First-principles data

[r²SCAN] Y4AuTeS2 (P2/m): mean Bader effective charge QB of Y = 1.73 e, mean Bader effective charge QB of Au = -2.02 e, mean Bader effective charge QB of Te = -1.51 e, mean Bader effective charge QB of S = -1.69 e
[r²SCAN] HfNiRhZr (F-43m): CIELAB lightness L* = 70, CIELAB a* = 9, CIELAB b* (+ yellow, − blue) = 4, CIELAB chroma C* = 10